Si(100)-(2×1) with coadsorbed OH and H (one pair per dimer, all OH along one edge of the dimer row), band of the twist of CH2 bonded to C and N (the higher in wavenumber of 2 such; 2 modes per cell) at the reacting site after the step O-H* + Hf(NEtMe)4 → O-Hf(NEtMe)3* + HNEtMe, 1.2 nm² cell; r²SCAN+rVV10 (remark: not checked against measurements; this method's intensities are noisy on Si and Ge, and weak ones by twofold or more; the product may have lower forms); absolute IR intensity A per cell (E-field perpendicular to the surface) 7.6 km/mol
amorphous SiO₂ surface model (OH coverage = 4.1 nm⁻²), band of the rock of CH3 bonded to N (mixed with the antisymmetric deformation of CH3 bonded to N; the highest in wavenumber of 4 such; one mode per cell) at the reacting site after the step O-H* + O-Hf(C5H5)(NMe2)2* → (O)2Hf(C5H5)(NMe2)* + HNMe2 (earlier: HfCp(NMe2)3 binds at O-H and loses NMe2 as HNMe2), 1.5 nm² cell; rev-vdW-DF2 (remark: not checked against measurements; one small patch, and a learned potential made the glass; the product may have lower forms); absolute IR intensity A per cell (E-field perpendicular to the surface) 1.5 km/mol